Hf2GeSi3N8 [Cm] was studied in DFT-LDA (remark: doubtful: it includes the strain energy of another functional's geometry), where its Ge3Si3N8–Hf3Si3N8 mixing energy (Imm2 endmembers as reference) equals 68.38 meV/atom.